DFT results

| Crystal | Case | Functional | Remark | Result |
|---|---|---|---|---|
| clean (001) surface of silicon with 2×1 periodicity | reaction GeH4(g) → GeH3* + H* (dissociative adsorption) at neighbouring atoms of two dimers in one row (bare Ge and bare Ge), lateral cell area of 2.36 nm² | HSE06-D3(BJ)//r²SCAN+rVV10 | r2SCAN+rVV10 missed its lab check on barriers; a state with two lone dangling bonds may have a lower, spin-polarized form | activation energy from the adsorbed state 0.64 eV; E_TS − E(separated reactants) 0.16 eV; reverse reaction barrier 1.84 eV; max(E_j − E_i) over all states i and later states j of the reaction path 0.64 eV |
| HfO2 with an amorphous structure | reaction Hf-O + NH3 → Hf-NH2 + H-O of one molecule with one Hf-O bond, one representative bond, d(Hf–O) = 2.25 Å, forming ∠Hf–O–Hf = 106° and 140°, attacked Hf bound to 6 O, leaving O to 3 Hf | rev-vdW-DF2 on r²SCAN+rVV10 geometries | barely checked against measurements; a learned potential made the glass; other bonds change too; probably about 0.2 eV too low, to judge by coupled cluster on molecules; the search is unsure in glasses with a metal; includes the molecule's move from another atom, where it may react more easily; the attacked bond doesn't fully break | transition-state energy above the molecule's lowest state beside the bond 1.71 eV |
| amorphous Al2O3 film surface with an areal OH density of 7.2/nm² | reaction O-[C4H12NSi]* + Mo(NMe2)4 → O-Mo(NMe2)3* + [C4H12NSi]NMe2 (Mo(NMe2)4 = tetrakis(dimethylamido)molybdenum) at a full inhibitor layer of bis(dimethylamino)dimethylsilane (bound by SiMe2(NMe2)2 + H* → SiC4H12N* + C2H7N; 1.8 per nm²), less one molecule per cell,, slab cell with a surface area of 1.11 nm² | rev-vdW-DF2//r²SCAN+rVV10 | not checked against measurements; from a constrained structure, not a true saddle; its electronic state is in doubt; one patch of a glass that a learned potential made; the slab has a lower form; the true top may be higher | activation barrier from the adsorbed state 2.63 eV |
| bare W(110) facet | reaction SiH3* → SiH2* + H* (further dissociation; following SiH4 → SiH3* + H*; the grafted Si is bonded to three W of the surface), lateral cell area of 1.13 nm² | rev-vdW-DF2//r²SCAN+rVV10 | not checked against measurements | E_a 0.04 eV; reverse reaction barrier 0.41 eV |
| Si(111), with one F on each top Si atom | etch step (*Si)3SiF + H2O(g) + H2O(g) → (*Si)3Si(OH) + HF(g) + H2O(g) (H2O replacing F, with a second H2O as the proton's relay), 1.15 nm² cell | HSE06-D3(BJ)//r²SCAN+rVV10 | r2SCAN+rVV10 missed its lab check on barriers | activation energy from the adsorbed state 0.36 eV; E_TS − E_separated reactants -0.32 eV; E_a,rev (from the adsorbed products) 0.18 eV; effective activation energy E_a,eff (largest uphill climb from any state to a later one, desorption included) 0.91 eV |
| clean TiN(100) | reaction Ru(dmbd)(CO)3 → Ru(dmbd)(CO)2* + CO* (Ru(dmbd)(CO)3 = tricarbonyl(2,3-dimethylbutadiene)ruthenium) at a full inhibitor layer of acetylacetone (enol) (bound by Hacac → C5H7O2* + ½ H2; 3.4 per nm²), slab cell with a surface area of 1.78 nm² | rev-vdW-DF2//r²SCAN+rVV10 | not checked against measurements; from a constrained structure, not a true saddle; its electronic state is in doubt | activation barrier from the adsorbed state 4.05 eV |
| H-covered Ge(001)-2×1 | reaction SiH2Cl2(g) + H* → SiHCl2* + H2(g) (exchange with a surface group; the two bonds swap partners) at a surface Ge atom, lateral cell area of 2.56 nm² | RPBE//r²SCAN+rVV10 | not checked against measurements; a lower path may exist | activation energy from the adsorbed state 2.23 eV; E_TS − E(separated reactants) 2.48 eV; activation energy of the reverse reaction starting from the adsorbed products 2.31 eV; maximum uphill energy along the full pathway through desorption, from any state to any later one 2.48 eV |
| β-phase Si3N4(0001) with surface group densities of 6.0 nm⁻² (NH2) and 6.0 nm⁻² (NH) | reaction N-H* + SiH3(NSi2H6) → N-SiH3* + disilazane (first ligand exchange), lateral cell area of 1.50 nm² | rev-vdW-DF2//r²SCAN+rVV10 | r2SCAN+rVV10 missed its lab check on barriers; a higher saddle may lie on the way; a lower path may exist | activation energy from the adsorbed state 0.94 eV; E_TS − E(separated reactants) 0.54 eV; activation energy of the reverse reaction starting from the adsorbed products 1.01 eV; maximum uphill energy along the full pathway through desorption, from any state to any later one 0.94 eV |
| bare Cu(111) facet | reaction SiH2Cl* → SiH2* + Cl* (further dissociation; following SiH2Cl2 → SiH2Cl* + Cl*; the grafted Si is bonded to three Cu of the surface), lateral cell area of 0.88 nm² | RPBE//r²SCAN+rVV10 | not checked against measurements | E_a 0.53 eV; reverse reaction barrier 0.15 eV |
| otherwise clean GaN(10-10) surface | reaction Al(CH3)2* → AlCH3* + CH3* (decomposition of an adsorbed fragment; the group's CH3 moves to a surface Ga atom that is three or more bonds from its site, and its Al atom bonds to a surface N atom that is two bonds from its site) at two bonded surface atoms (Ga-H and N-Al(CH3)2), lateral cell area of 1.32 nm² | r²SCAN+rVV10 | this method missed its lab check on barriers; no saddle was found | E_a (relative to the path's starting point) 0.00 eV |
| α-quartz SiO2(10-10) with 7.6 vicinal silanols per nm² | etch step (*O)3SiF + HF(g) + H2O(g) → (*O)2SiF2 + *OH + H2O(g) (HF breaking the Si-O back bond, with H2O as the proton's relay), A = 1.31 nm² per surface cell | ωB97M-V//r²SCAN+rVV10 | r2SCAN+rVV10 missed its lab check on barriers; a higher saddle may lie on the way; a lower path may exist; the reference surface relaxed to a lower form | activation energy from the adsorbed state 1.69 eV; E_TS − E_separated reactants 0.43 eV; E_a,rev (from the adsorbed products) 0.81 eV |
| AlN(0001), with NH2 on three in four of the top Al atoms and NH3 on the rest | reaction N-H* + Ru(dmpd)2 → N-Ru(dmpd)* + Hdmpd (Ru(dmpd)2 = bis(2,4-dimethylpentadienyl)ruthenium), 1.00 nm² cell | optB88-vdW//r²SCAN+rVV10 | r2SCAN+rVV10 missed its lab check on barriers; a lower path may exist; the polar slab has an unscreened field | activation barrier from the adsorbed state 2.48 eV; energy of the transition state with respect to the separated reactants 1.61 eV |
| Nb(110) with 3.3×10¹⁴ Cl/cm² on its terrace | etch step *NbOCl2 + *Cl → NbOCl3(g) (the Nb is an adatom, and takes Cl from the terrace), A = 1.23 nm² per surface cell | r²SCAN+rVV10 | not checked against measurements; the saddle may be that of another motion | activation barrier from the start of the path 0.69 eV; E_a,rev (from the adsorbed products) 0.22 eV; effective activation energy E_a,eff (largest uphill climb from any state to a later one, desorption included) 5.40 eV |
| Ru(0001) with O adatoms occupying 25% of the hcp hollow sites in a (2×2) array | reaction Ru(EtCp)2 → Ru(EtCp)* + EtCp* (Ru(EtCp)2 = bis(ethylcyclopentadienyl)ruthenium), slab cell with a surface area of 1.01 nm² | r²SCAN+rVV10 | this method missed its lab check on barriers; a structure isn't fully relaxed; crowded by its periodic images; the saddle may be that of another motion | activation barrier from the adsorbed state 1.81 eV |
| amorphous Ta2O5 with 4.7 OH per nm² | reaction O-H* + HfCpCl3 → O-Hf(C5H5)Cl2* + HCl (HfCpCl3 = trichloro(cyclopentadienyl)hafnium), 1.27 nm² cell | rev-vdW-DF2//r²SCAN+rVV10 | r2SCAN+rVV10 missed its lab check on barriers; includes a surface proton's move; one patch of a glass that a learned potential made; other bonds change too; the slab has a lower form | activation barrier from the adsorbed state 0.95 eV |
| clean MgO(100) surface | etch step NF3(g) → F (on 1 Mg) + NF2 (on 3 Mg and 1 O) (NF3 breaking its N-F bond), 1.41 nm² slab model | r²SCAN+rVV10 | not checked against measurements | activation energy from the adsorbed state 1.01 eV; energy of the transition state with respect to the infinitely separated reactants 0.66 eV; activation energy of the reverse reaction 1.53 eV; overall forward barrier (maximum energy rise between any two states in reaction order) 1.01 eV |
| GeS2 with an amorphous structure | reaction S-S + HF → S-F + H-S of one molecule with one S-S bond, at the bond giving the lowest saddle point located | r²SCAN+rVV10 | barely checked against measurements; a learned potential made the glass; probably about 0.2 eV too low, to judge by coupled cluster on molecules | transition-state energy above the molecule's lowest state beside the bond 2.17 eV |
| Zn2SiO4 with an amorphous structure | reaction Zn-O + H2O → Zn-OH + H-O of one molecule with one Zn-O bond, at the bond giving the lowest saddle point located | r²SCAN+rVV10 | barely checked against measurements; a learned potential made the glass; probably about 0.2 eV too low, to judge by coupled cluster on molecules; the search is unsure in glasses with a metal; the molecule may have easier ways to react; the attacked bond doesn't fully break; includes the molecule's move from another atom, where it may react more easily | transition-state energy above the molecule's lowest state beside the bond 0.27 eV |
| AlN(10-10) clean surface | reaction Be (adatom) + Al (top layer) → Be (top layer) + Al (adatom) (an adatom's exchange into the top layer), lateral cell area of 1.23 nm² | r²SCAN+rVV10 | not checked against measurements | E_a 1.18 eV; reverse reaction barrier 1.70 eV |
| bare WC(0001), ending in W | reaction SiMe3(NMe2) → C5H14NSi* + H* (by C-H scission; SiMe3(NMe2) = (dimethylamino)trimethylsilane), slab cell with a surface area of 0.88 nm² | rev-vdW-DF2//r²SCAN+rVV10 | r2SCAN+rVV10 missed its lab check on barriers; a lower, reacted state exists | activation barrier from the adsorbed state 0.30 eV |
| Ir (111), bare | reaction aniline → C6H6N* + H* (by C-H scission), slab cell with a surface area of 1.02 nm² | rev-vdW-DF2//r²SCAN+rVV10 | r2SCAN+rVV10 missed its lab check on barriers | activation barrier from the adsorbed state 1.31 eV; energy of the transition state with respect to the separated reactants -1.10 eV |
| OH-terminated β-Ga2O3(010) with 5.8 terminal OH/nm² plus 5.8 bridging OH/nm² | reaction O-H* + (O)2GaMe* → (O)3Ga* + CH4 (later ligand exchange; following O-H* + GaMe3 → O-GaMe2* + CH4 and then O-H* + O-GaMe2* → (O)2GaMe* + CH4; the grafted Ga is bonded to two O and two OH of the surface), lateral cell area of 1.37 nm² | rev-vdW-DF2//r²SCAN+rVV10 | r2SCAN+rVV10 missed its lab check on barriers | E_a 1.56 eV; activation energy of the reverse reaction starting from the adsorbed products 1.23 eV |
| OH-covered Cu2O(100) (5.6 bridging OH per nm²), a model for native Cu oxide | reaction C4H9S* → C4H8 + SH* at a full inhibitor layer of butanethiol (bound by BuSH + OH* → C4H9S* + H2O; 5.6 per nm²), slab cell with a surface area of 1.43 nm² | rev-vdW-DF2//r²SCAN+rVV10 | r2SCAN+rVV10 missed its lab check on layers' densities and losses | E_a 2.46 eV; reaction energy with products adsorbed 0.91 eV; E_rxn, separated final state 1.35 eV; by-product desorption energy 0.44 eV |
| anatase TiO2(001) surface hydroxylated with 4.7 singly coordinated (terminal) OH per nm² | reaction O-H* + SiMe3(NMe2) → O-SiMe3* + HNMe2 (first ligand exchange), lateral cell area of 1.28 nm² | HSE06-D3(BJ)//r²SCAN+rVV10 | r2SCAN+rVV10 missed its lab check on barriers; a barrierless path may exist; a higher saddle may lie on the way; a lower path may exist; the saddle covers only a later part of the step | E_a (relative to an intermediate) 0.86 eV; E_TS − E(separated reactants) -0.48 eV; activation energy of the reverse reaction starting from the adsorbed products 1.12 eV |